First-principles data

According to LDA, a sheet of InSb2Te4 [R-3m] (2 layers) has a computed band gap of 0.00 eV. According to TM, the W<sub>V</sub> defect in Au<sub>3</sub>V [Pmmn, #59] (1 in 8) has a density of states within about 0.4 eV of the Fermi level of 0.762 states/eV per atom, a spin polarisation near the Fermi level of 11.64 %, a net spin moment of the cell of 2.383 μB and a largest spin moment on one atom of 2.056 μB. At the HSE06 level, Cu<sub>2</sub>Fe<sub>3</sub>Ni<sub>3</sub> [Cmmm, #65] shows a computed band gap of 0.00 eV. At the PBEsol level, GaNiV [I4mm, #107] shows a density of states within about 0.2 eV of the Fermi level of 0.690 states/eV per atom, a mean Fermi velocity of 2.812 10⁵ m/s, a shear modulus (Hill average) of 80.80 GPa, a Young's modulus (Hill average) of 212.0 GPa, an elastic constant C11 of 267.8 GPa and an elastic constant C12 of 128.0 GPa. According to HSE06, the Hg<sub>Te</sub><sup>×</sup> defect (next to 3 Cd and 1 Zn) in ZnHgCd<sub>4</sub>Te<sub>6</sub> [R3, #146] (24-atom cell) has a mean outward shift of the defect site's first shell of neighbours of -0.019 Å and a largest shift of a host atom of 1.029 Å. According to r2SCAN, the Cd<sub>Po</sub><sup>×</sup> defect in cadmium polonide (CdPo) [F-43m, #216] (32-atom cell) (remark: doubtful: the moment doesn't fit the electron count, so bands are partly filled on this k-mesh) has a net spin moment of the cell of 0.593 μB and a largest spin moment on one atom of 0.061 μB. At the HSE03 level, a neutral C vacancy (next to 1 Ge and 3 Si) in GeSi3C [Cm] (40-atom cell) shows a density of states within about 0.4 eV of the Fermi level of 0.118 states/eV per atom. According to LDA+U+SOC, TlCrVI6 [P312] has a largest spin moment on one atom of 3.313 μB and a largest orbital moment on one atom, in size of 0.072 μB. At the r2SCAN level, RhAsP [P2<sub>1</sub>/c, #14] shows a formation energy of -0.67 eV/atom. At the vdW-DF-cx level, Zr<sub>3</sub>N [R-3c, #167] shows a density of states within about 0.2 eV of the Fermi level of 0.823 states/eV per atom. According to rev-vdW-DF2, Al<sub>4</sub>Ti<sub>2</sub>Hf [I4/mmm, #139] has a density of states within about 0.4 eV of the Fermi level of 0.742 states/eV per atom. According to r²SCAN+rVV10, the Sn<sub>Pt</sub> defect in A15 PtCr<sub>3</sub> (1 in 8) has a density of states within about 0.4 eV of the Fermi level of 1.190 states/eV per atom. At the r2SCAN level, the (110) face of Ni<sub>5</sub>Ti<sub>3</sub> [P4/mmm, #123] (8.7 Å film) shows a density of states within about 0.2 eV of the Fermi level of 0.764 states/eV per atom. At the HSE06 level, In4GaP4As [Imm2] shows a computed band gap of 1.22 eV. According to PBEsol, the Sn<sub>P</sub> defect in Fe<sub>2</sub>BaP<sub>2</sub>O<sub>8</sub> [R-3, #148] (25% Sn) has a net spin moment of the cell of 17 μB and a largest spin moment on one atom of 3.628 μB. At the PBEsol level, a neutral Cd vacancy (site 5 of 5) in Cd5ZnS5Te [P3m1] (36-atom cell) (remark: doubtful) shows a net spin moment of the cell of 0.109 μB and a largest spin moment on one atom of 0.020 μB. According to r2SCAN, the Ar<sub>i</sub><sup>×</sup> defect in Pt<sub>3</sub>SrP [C2/m, #12] (30-atom cell, from the pure elements) has a formation energy of 4.86 eV. According to HISS, a neutral Pt-on-Zr antisite in ZrPt6Cu [P4/mmm] (32-atom cell) has a density of states within about 0.4 eV of the Fermi level of 0.633 states/eV per atom. At the MACE-MPA-0 (machine-learned potential) level, Sn2Cd2S2TeSe [Pmm2] shows a volume of 25.9 Å³/atom. According to HSE06+D3(BJ), Sb substituting for Bi (3-fold site) in BiAt [C2/m] (1 in 12) (remark: doubtful: it includes the strain energy of another functional's geometry) has a substitution energy of 0.07 eV. At the r²SCAN+D3(BJ) level, a two-dimensional structure of ordered BiSbS<sub>1.5</sub>Te<sub>1.5</sub> [Pm, #6] (1 layer) shows a cleavage energy of 0.28 J/m2. At the PBEsol+DMFT level, RuFeBa<sub>3</sub>O<sub>8</sub> [R3m, #160] shows a largest lasting moment of a d shell in the paramagnet of 3.618 μB and a largest instantaneous moment of a d shell of 3.791 μB. According to optPBE-vdW, the Ge<sub>In</sub> defect in InPtCoHf [R3m, #160] (1 in 8) has a density of states within about 0.4 eV of the Fermi level of 0.518 states/eV per atom, a spin polarisation near the Fermi level of -0.28 %, a net spin moment of the cell of 0.162 μB and a largest spin moment on one atom of 1.196 μB. According to r2SCAN, a two-dimensional structure of BiSbTe<sub>3</sub> has a lattice constant a of 4.345 Å, a lattice constant b of 7.537 Å, a mean distance to the nearest neighbour of 3.063 Å, a height between the outermost atoms of 7.461 Å and a mean distance from Te to its 3 nearest neighbours of 3.086 Å. According to r²SCAN+D3(BJ), the O<sub>i</sub><sup>×</sup> defect in Ir<sub>7</sub>V [Fm-3m, #225] (32-atom cell) has a density of states within about 0.4 eV of the Fermi level of 0.688 states/eV per atom. At the PBEsol level, the (001) surface of MgZrSb [I4/mmm] (22.1 Å film) shows a density of states within about 0.2 eV of the Fermi level of 0.479 states/eV per atom. According to PBEsol, the (100) face of FeSrB [P4/nmm, #129] (3.7 Å film) has a surface energy of 1.44 J/m2. At the mBEEF level, a slab cut parallel to the (110) plane of W<sub>5</sub>As<sub>4</sub> (about 14 Å thick) shows a density of states within about 0.2 eV of the Fermi level of 0.556 states/eV per atom. According to MACE-MPA-0 (machine-learned potential), Ni<sub>3</sub>CoFe<sub>2</sub> [P-3m1, #164] has an elastic constant C44 of 72.05 GPa, a Poisson's ratio (Hill average) of 0.310, a longitudinal speed of sound in a polycrystal of 5.883 km/s, a transverse speed of sound in a polycrystal of 3.088 km/s and an elastic Debye temperature of 458.6 K. According to r²SCAN+D3(BJ), the (100) face of ordered Zr<sub>0.5</sub>Ti<sub>0.5</sub>Si<sub>2</sub> [Pmma, #51] (5.4 Å film) has a surface energy of 2.06 J/m2. At the r2SCAN level, the O<sub>N</sub> defect (next to 3 Ta and 3 V) in ordered Ta<sub>0.5</sub>Nb<sub>0.5</sub>VN<sub>2</sub> [P-6m2, #187] (1 in 16) shows a lattice constant a of 2.872 Å, a lattice constant c of 10.80 Å, a mean distance from the doped site to its 6 nearest neighbours of 2.178 Å and a change in volume per atom of 0.289 %. According to r²SCAN+SOC, the As<sub>Sn</sub> defect in SnRh<sub>6</sub>Sb [Fm-3m, #225] (1 in 4) (remark: doubtful: it includes the strain energy of another functional's geometry) has a substitution energy of 0.25 eV.